CrRuSb4 (P2/m, No. 10) by r²SCAN+rVV10 => largest atomic moment 2.95 μB, magnetisation 0.00 T, size of the spin polarisation at Fermi level 0.0 %, lead of parallel spins over the best other order -75 meV per magnetic atom